DFT results

Formula	Case	Functional	Remark	Onset of the O K-edge absorption (where the cross-section reaches 0.25 Mb) [eV]	Centroid of the O K-edge absorption (over 528 to 548 eV) [eV]	Peak energy of the O K-edge absorption (1st of 5 peaks) [eV]	Peak energy of the O K-edge absorption (2nd of 5 peaks) [eV]	Peak energy of the O K-edge absorption (3rd of 5 peaks) [eV]	Peak energy of the O K-edge absorption (4th of 5 peaks) [eV]
low-density amorphous structure of InGaZnO$_{4}$ at 5.53 grams per cubic centimetre	O atom (neighbours Ga at 1.88 Å (which has 4 O), In at 2.01 Å (4 O), Zn at 2.05 Å (4 O)), defect-free, quenched sample 7, 1 eV broadening, energy scale calibrated to ZnO's measured peak	LAK with a full core hole on r²SCAN geometries	such values missed their lab check; a learned potential made the glass	530.42	538.20	530.8	534.4	537.2	541.0